| compound | symmetry | system | method | remark | result |
|---|---|---|---|---|---|
| CH3CH* → CH3C* + H* step on the Al-terminated γ-TiAl(110) slab | - | - | harmonic transition-state theory on RPBE//rev-vdW-DF2 | - | log10 of the forward rate coefficient in s⁻¹ at 200 °C 9.8; log10 of the forward rate coefficient in s⁻¹ at 300 °C 10.5; log10 of the forward rate coefficient in s⁻¹ at 400 °C 10.9; log10 kb (s⁻¹ per site, unit coverages) at 300 °C 6.1 |
| cubic HfN | Fm-3m | F bound to the Hf vacancy, F next to 3 Hf and 4 N | r²SCAN | not checked against measurements | binding energy Eb between the vacancy and the F interstitial (zero-point vibrations omitted, positive if binding is favourable) 1.52 eV; Eb of interstitial F to the vacancy (with ZPE, Eb > 0 for attraction) 1.54 eV |
| amorphous Al2O3 with 7.2 OH per nm² | - | reaction WF6 → WF5* + F* at a full inhibitor layer of acetic acid (bound by AcOH + OH* → C2H3O2* + H2O; 5.4 per nm²), less one molecule per cell,, 1.11 nm² cell, gas at 10 Pa | transition-state theory on HSE06-D3(BJ)//r²SCAN+rVV10 | not checked against measurements; a higher saddle may lie on the way; a product has no bond to the surface, and might desorb; a surface atom is drawn up, over an unknown barrier; from a constrained structure, not a true saddle; one patch of a glass that a learned potential made; the reference layer relaxed to a lower form; the slab has a lower form; the top may be a constrained point on the way into the layer; with estimated vibrations | log10(net TOF / s⁻¹) at 250 °C, without competing reactions -22.0; log10(net TOF / s⁻¹) at 400 °C, without competing reactions -17.3; log10(net TOF / s⁻¹) at 550 °C, without competing reactions -14.2 |
| amorphous InGaZnO4 (a-InGaZnO4) | - | mean spectrum of 8 random O atoms, defect-free, quenched sample 7, 1 eV broadening, energy scale calibrated to ZnO's measured peak | r²SCAN with a full core hole | not checked against measurements; a learned potential made the glass | O K-edge peak absorption cross section (single peak) 0.89 Mb |
| amorphous Si3N4 surface with 4.3 NH2 nm⁻² and 4.3 NH nm⁻² | - | reaction [C2H3O2]* + Ru(EtCp)(NC4H4) → EtCp* + [C2H3O2]Ru(NC4H4) (Ru(EtCp)(NC4H4) = (ethylcyclopentadienyl)(pyrrolyl)ruthenium) at a full inhibitor layer of acetic acid (bound by AcOH + NH2* → C2H3O2* + NH3; 4.3 per nm²), 1.16 nm² cell, gas at 10 Pa | transition-state theory on HSE06-D3(BJ)//r²SCAN+rVV10 | not checked against measurements; from a constrained structure, not a true saddle; its edge-sharing tetrahedra may be unusually reactive; one patch of a glass that a learned potential made; the slab has a lower form; with estimated vibrations | log10 of the rate constant from the adsorbed state in s⁻¹ at 250 °C -43.2 |
| MoH adsorbed on the Mo (111) facet | - | - | rev-vdW-DF2 | this method missed its lab check | E_f relative to Mo(s) and H2(g) -0.42 eV |
| elementary step SiF* + H* → HF* + Si* on tetragonal WSi2(112) with Si termination | - | - | harmonic transition-state theory on rev-vdW-DF2 | this method missed its lab check on barriers | log10 kb (s⁻¹ per site, unit coverages) at 300 °C 7.8 |
| thermal ALD of Ir on Ir(111) from Ir(C2H4)2Cp, then H2O2 | - | doses: 10 Pa for 2 s then 100 Pa for 10 s, with 5 s purges | a mean-field microkinetic model on rev-vdW-DF2 (worse than guessing on published processes) | this model missed its lab check; the model has no sink for the precursor's carbon, so any that stays limits growth; no growth of Ir, with solid C favoured; that may be false, as this functional puts deposition too far uphill | net growth per cycle of iridium at a deposition temperature of 200 °C 0.017 atoms/nm² |
| rs-Al0.67Sc0.33N with 2.08 cation% Mg and 2.08 cation% Ti | - | stress-free, one quasi-random Al30Sc16TiMgN48 cell | GGA-PBEsol | not checked against measurements | unit-cell parameter a 4.220 Å |
| a 4-atom Al cluster on bare β-Mo2N(001) | - | lowest form found, unreacted with the surface | GGA-PBEsol | the same calculation in r2SCAN+rVV10 missed its lab check | cluster binding energy per atom vs. separated adatoms on the surface (positive = bound) 0.17 eV; reaction energy for cluster(N) → cluster(N−1) + isolated adatom, all adsorbed 0.25 eV; energy per metal atom referenced to the bulk phase of the metal -0.52 eV; energy released per atom on forming the adsorbed cluster from free gas-phase atoms (positive if exothermic) 4.33 eV; splitting energy into 2-atom + 2-atom adsorbed clusters 0.72 eV |
| Si-terminated C49-TiSi2(021) slab (cell edges a < c < b) with adsorbed C2H2 | - | - | detailed balance with unit sticking on optB88-vdW//rev-vdW-DF2 | the same calculation in rev-vdW-DF2 missed its lab check on binding energies | base-10 logarithm of the desorption rate constant in s⁻¹ at 200 °C -6.9; base-10 logarithm of the desorption rate constant in s⁻¹ at 300 °C -2.7; base-10 logarithm of the desorption rate constant in s⁻¹ at 400 °C 0.2 |
| cubic W | Im-3m | freestanding 0.63-nm-thick (100)-oriented thin film, 4 atomic layers | r²SCAN | magnetic here, unlike the bulk, perhaps spuriously | relaxed interlayer distance between layers 1 and 2 from the top 1.337 Å; relaxed interlayer distance between layers 2 and 3 from the top 1.741 Å; relaxed interlayer distance between layers 3 and 4 from the top 1.337 Å |
| α-AlF3(11-20) | - | reaction AlCl* + F* + SiCl4(g) → AlCl2* + SiFCl3(g) at a top Al atom (originally bonded to 5 F), 1.39 nm² cell | r²SCAN+rVV10 | not checked against measurements; a state may be metastable | reaction energy of the ligand's uptake 0.24 eV |
| TS2 for Ge–Sn bond cleavage in Ge(OH)3-SnH3 (GeSn cluster model) by aqueous HF2⁻ | - | 3 further explicit waters, etchant at 1 mol/L, associative path; at this point: Ge-Sn breaks | B3LYP-D4/C-PCM | - | Ge–Sn distance to the leaving group 3.781 Å; modulus of the imaginary frequency ωi 42 cm^-1 |
| pristine (-111) facet of monoclinic-phase HfO2 | - | ordered monolayer of the thiol C8H18S (R-SH → RS* + H*, R = octyl, H* on a surface anion), 4.58 molecules per nm², 2 per cell | optB88-vdW on rev-vdW-DF2 geometries | this kind of calculation missed its lab check; such changes were mostly too negative; protons moved, so the layer isn't quite the equation's product | ΔΦ (vacuum level shift, no band bending) -0.72 eV |
| NiSi(111) surface reaction SiCl3N(C(CH3)(NCH(CH3)2))(CH(CH3)2) → SiCl2N(C(CH3)(NCH(CH3)2))(CH(CH3)2) + Cl (Ni/Si termination, all species adsorbed) | - | - | RPBE//rev-vdW-DF2 | - | transition-state energy relative to the gas-phase reactant 2.08 eV |
| GaN(0001) with 75% of the surface Ga atoms bearing OH and 25% bearing H2O | - | reaction OH* + BuSH → SBu* + H2O (BuSH = butanethiol), 1.05 nm² cell | r²SCAN+rVV10 | other bonds change too; the polar slab has an unscreened field; the slab has a lower form | atoms-in-molecules (AIM) charge of the reacting Ga atom at the transition state 1.68 e; atoms-in-molecules (AIM) charge of the reacting O atom at the transition state -1.29 e; atoms-in-molecules (AIM) charge of the reacting S atom at the transition state -0.63 e; atoms-in-molecules (AIM) charge of the reacting H atom at the transition state 0.59 e |
| gas-phase dissociative ionization e⁻ + CNMe → CN⁺ + CH3 + 2 e⁻ | - | parent molecule: methyl isocyanide | r²SCAN-D4//ωB97X-D3(BJ) | - | 0 K thermochemical threshold energy 17.91 eV |
| the gas-phase dissociation CF4 → CF3 + F | - | - | ωB97M-V//ωB97X-D3(BJ) | not checked against measurements | D_0 5.60 eV |
| isolated He⁰–V⁰ atom pair | - | lowest electronic state found, relative to the separate atoms | scalar-relativistic ωB97M-V | not checked against measurements | interatomic potential at 0.6 Å 75.34 eV; interatomic potential at 0.7 Å 47.46 eV; interatomic potential at 0.8 Å 30.57 eV; interatomic potential at 0.9 Å 19.67 eV; interatomic potential at 1 Å 12.52 eV; interatomic potential at 1.1 Å 7.878 eV |
| splitting of SiF3–CH3 (a cluster mimicking low-k organosilica) at the Si–C bond by OH⁻ under aqueous conditions | - | no further explicit waters, etchant at 1 mol/L, associative path | ωB97M-V/SMD//B3LYP-D4 | this method missed its lab check; with so few waters the separated reactants lie too high, so the etchant seems too reactive | electronic energy ΔE of the prereaction complex referenced to the free reactants -5.4 kJ mol⁻¹; TS1 electronic energy relative to the free reactants (Si-O bond forms) -3.9 kJ mol⁻¹; electronic energy of the adduct intermediate relative to the separated reactants -142.5 kJ mol⁻¹; ΔE(TS2, Si–C cleavage + H transfer) vs. separated reactants 24.3 kJ mol⁻¹; ΔE_elec of the product complex vs. separated reactants -187.5 kJ mol⁻¹ |
| isolated Rb⁰–Ag⁰ atom pair | - | lowest electronic state found, relative to the separate atoms | scalar-relativistic r²SCAN | not checked against measurements | interatomic potential at 0.7 Å 867.1 eV; interatomic potential at 0.8 Å 530.1 eV; interatomic potential at 0.9 Å 322.4 eV; interatomic potential at 1 Å 199.1 eV; interatomic potential at 1.1 Å 126.0 eV; interatomic potential at 1.2 Å 81.51 eV |
| gaseous GeMe(OMe)3 | - | name: trimethoxy(methyl)germane | ωB97X-D3(BJ) | - | Ge–C distance (center to ligand) 1.919 Å; shortest centre–ligand Ge–O bond distance 1.761 Å; longest Ge–O distance from the central atom to a ligand 1.776 Å; smallest ∠(C–Ge–O) 108 °; maximum C–Ge–O valence angle 115 °; minimum bond angle θ(O–Ge–O) 104 ° |
| complex of one oxygen vacancy and 2 hydrogen atoms near the a-Al2O3/a-InGaZn4O7 interface | - | 1.0 Å into the amorphous InGaZn4O7 from interface 1 | HSE | one site in one model; shallow levels aren't counted; the passivant doesn't stay bonded at the defect | stable charge state at the a-InGaZn4O7 VBM 4 e; equilibrium defect charge in the n-type limit, EF = EC of amorphous InGaZn4O7 2 e |
| cubic BAs | - | W(i), with the pure elements as reservoirs | r²SCAN with HSE06 band edges | a lower state may be missing; not checked against measurements | energy of defect formation with the Fermi level at the gap centre 6.42 eV; preferred defect charge q with the electron chemical potential at mid-gap 0.00 e |
| gas-phase dissociation Ir(NMe2)3 → Ir(NMe2)2 + NMe2 | - | - | B2GP-PLYP-D3(BJ)//ωB97X-D3(BJ) | not checked against measurements | D_0 3.15 eV |
| aqueous cleavage of the Si-Si bond of SiH2(OH)-SiH2BH3⁻ (a cluster model of boron-doped silicon) by F⁻ | - | 3 further explicit waters, etchant at 1 mol/L, associative path | PBE0-D3(BJ)/SMD//B3LYP-D4 | this method missed its lab check; continuum solvation is poor at so high a charge | Gibbs free energy of activation ΔG‡ at 25 °C for the greatest climb from the reactants or any previously reached minimum 127.7 kJ mol⁻¹; log10 of the pseudo-first-order Eyring rate constant per bond in s⁻¹ at 25 °C and 1 mol/L etchant -9.6 |
| reaction RhCp(CO)2* → Rh(cyclo[CCHCHCHCH])(CO)2* + H* on Rh(111) | - | - | r²SCAN+rVV10//rev-vdW-DF2 | this method puts whole depositions too far uphill; a ligand is bound by another atom than usual; the slab's lower magnetic state isn't used | reaction energy at infinite separation of the adsorbed species -1.12 eV |
| gas-phase negative ion formation via e⁻ + InBr3(CO) → InBr2(CO)⁻ + Br | - | - | PBE0-D3(BJ)//ωB97X-D3(BJ) | not checked against measurements | 0 K thermochemical threshold energy 0.08 eV |
| OH-terminated amorphous SiO2 (4.1 OH nm⁻²) | - | reaction O-H* + Hf(OiPr)4 → O-Hf(OiPr)3* + iPrOH (Hf(OiPr)4 = tetraisopropoxohafnium) at a full inhibitor layer of bis(dimethylamino)dimethylsilane (bound by SiMe2(NMe2)2 + H* → SiC4H12N* + C2H7N; 2.1 per nm²), less one molecule per cell,, 1.45 nm² cell | r²SCAN+rVV10 | not checked against measurements; an unconfirmed saddle; one patch of a glass that a learned potential made; the reference layer relaxed to a lower form; the slab has a lower form | apparent activation energy relative to the separated reactants -0.98 eV; inhibitor-induced shift in transition-state energy (inhibited minus uninhibited surface, each at its best site) 0.34 eV |
| tetragonal Lu2CoGa8 | P4/mmm | r2SCAN structure | r²SCAN | - | Fermi velocity averaged over the Fermi surface 7.83 ×10⁵ m/s |
| bare Ru(0001) | - | C atom (bonded to 4 C) of intact adsorbed tBuCOOH, coverage 0.99 per nm² | r²SCAN ΔSCF on r²SCAN+rVV10 geometries | not checked against measurements | initial-state part of the C 1s shift (relative to C bonded to 4 C in gaseous tBuCOOH, after adding the adsorbate-free surface's work function) 1.15 eV |